DFT results

Within HSE06, the (100) surface of CdZn2S3 (space group Imm2) (9.7 Å film) is found to have a VBM depth below vacuum of 6.65 eV.

Within HSE06, a (110)-oriented cubic double perovskite Ba₂HoTaO₆ surface (5.9 Å slab) is found to have a net magnetization of 0.40 Bohr magnetons per atom.

A Gaᵢ⁰ center in Y₃TiGa₁₂ (space group No. 123) (supercell size: 32 atoms, reference: pure elements) was studied in PBEsol, where its formation energy E_f equals 0.66 eV.

Within PBEsol, a Bᵢ⁰ center in Sc₅RuNi₂ (space group No. 140) (periodic cell with 32 atoms) is found to have a density of states N(E) averaged over approximately E_F ± 0.4 eV of 0.903 states/eV per atom.

Within r2SCAN, an O_{N} center (next to 1 In, 3 Sc and 2 Y) in ordered YSc₁.₅In₁.₅N₄ (space group No. 35) (site fraction 1/16) is found to have a lattice parameter a of 6.640 Å, a unit-cell edge length b of 9.236 Å, a lattice parameter c of 6.637 Å, an average distance from the dopant site to its 6 nearest neighbors of 2.381 Å and a relative variation of the volume per atom of 0.031 %.

Within WC, Zr substituting for Nb (site 4 of 4) in MgNb4O10 (space group P1) (1 in 8) (remark: doubtful: it includes the strain energy of another functional's geometry) is found to have a substitution energy of -2.14 eV.

Cs₂BaHg₂S₄ (space group No. 12) was studied in PET-OMAD-S (machine-learned potential), where its θ_D from the mean sound velocity equals 151.9 K.

TaWMo₂N₄ (space group No. 164) was studied in HSE06, where its density of states N(E) averaged over approximately E_F ± 0.4 eV equals 0.300 states/eV per atom.

a (112̄0)-oriented YAuSi surface (space group No. 187) (10.7 Å slab) was studied in MS1, where its workfunction equals 4.09 eV.

A V_{Ni}⁰ center (next to 6 Ga and 4 Ni) in ScNi₅Ga₇ (space group No. 5) (supercell size: 26 atoms, reference: pure elements) was studied in OFR2 (remark: doubtful: it includes the strain energy of another functional's geometry), where its formation energy E_f equals 1.47 eV.

Within DD-r2SCANH, a V_{I}⁰ center (site 2 of 3) in CsBe₂I₅ (space group No. 5) (periodic cell with 32 atoms) is found to have a calculated gap between the highest occupied and lowest unoccupied levels of 2.941 eV, a total spin moment per cell of 1 μ_B and a largest on-site spin moment of 0.319 μ_B.

A neutral Mg-on-Pd antisite in SrMg4Pd2 (space group P42/mnm) (28-atom cell, from the pure elements) was studied in PBEsol, where its formation energy E_f equals 1.85 eV.

Within r2SCAN+rVV10, an isolated sheet of Pb₂GeBr₆ (space group No. 162) (1 monolayer) is found to have a directional harmonic mean hole mass ⟨1/m_h*⟩⁻¹ of 3.466 m_0.

ordered Mg₀.₂₅Cd₀.₇₅Te₀.₁₂₅S₀.₁₂₅Se₀.₇₅ (space group No. 1) was studied in r2SCAN, where its CBM effective mass equals 0.14 m_0.

Within PBEsol, a (100)-oriented Sr₃Cr₂O₈ surface (space group No. 5) (8.6 Å slab) is found to have a specific surface energy of 0.63 J/m^2.

Within BEEF-vdW, the (100) surface of Pb3SnSe4 (space group I4/mmm) (12.1 Å film) is found to have an electron affinity χ of 3.51 eV.